r2SCAN predicts that Rh interstitial in a-La$_2$Si$_2$O$_7$ (q = +2, ensemble mean over amorphous models, lowest-energy site in each) (remark: this method missed its lab check; a learned potential made the glass) has a distance from Rh to its nearest atom of 1.99 Å.
r2SCAN predicts that Rh on Si's site at the 90° Shockley partial in Si (Fd-3m) (Burgers vector 1/6⟨112⟩, line along ⟨110⟩, glide plane (111), core structure: glide set, with the single-period reconstruction, one defect per 15.4 Å of line) has a distance from Rh to its nearest atom (at the core, charge -1) of 2.28 Å, a Löwdin charge of Rh (at the core, charge -1) of 0.18 e, a distance of its best site from the core's centre (charge -1) of 0.7 Å and an excess Voronoi volume of its best site in the clean core (charge -1) of 0.0 %.
r2SCAN gives Rh interstitial in a-Ta$_2$O$_5$ (q = -1, ensemble mean over amorphous models, lowest-energy site in each) (remark: this method missed its lab check; a learned potential made the glass) a distance from Rh to its nearest atom of 2.01 Å.
r2SCAN gives an extra Rh atom in amorphous Hf2Si2O5N2 (charge +1, mean over cells' lowest sites) (remark: this method missed its lab check; a learned potential made the glass) a distance from Rh to its nearest atom of 2.05 Å.
r2SCAN predicts that Rh interstitial in a-La$_2$O$_3$ (q = +3, ensemble mean over amorphous models, lowest-energy site in each) (remark: this method missed its lab check; a learned potential made the glass) has a distance from Rh to its nearest atom of 1.90 Å.
r2SCAN gives Rh interstitial in a-Al$_2$SiO$_5$ (q = +3, ensemble mean over amorphous models, lowest-energy site in each) (remark: this method missed its lab check; a learned potential made the glass) a distance from Rh to its nearest atom of 1.98 Å.
r2SCAN gives one excess Rh atom in amorphous Si-rich silicon nitride (SiN) hydrogenated to 13 at.% H (q = +3, ensemble mean over amorphous models, lowest-energy site in each) (remark: this method missed its lab check; the glass is a bond-switching model) a distance from Rh to its nearest atom of 1.81 Å.
r2SCAN predicts that an extra Rh atom in borophosphosilicate glass with three B and two P to 14 Si (charge +1, mean over cells' lowest sites) (remark: this method missed its lab check; the glass is a bond-switching model) has a distance from Rh to its nearest atom of 2.21 Å.